Calculated properties

At the r2SCAN+U level, Ca2Fe3LaO8 [Pmc21, no. 26] shows an EFG tensor eigenvalue V_zz for Ca of 2.98 ×10²¹ V/m², a η of the EFG at Ca of 0.68, a modulus of the calcium nuclear quadrupole coupling e²Qq/h of 2.94 MHz, a max. NQR freq. (Ca) of 0.599 MHz, an EFG tensor eigenvalue V_zz for La of -9.90 ×10²¹ V/m² and a η of the EFG at La of 0.11. According to r2SCAN, BaNiSi2 [R-3m, no. 166] has an interband part of Im ε(ω) at a photon energy of 3 eV of 9.6 and an interband part of Im ε(ω) at a photon energy of 5 eV of 9.1.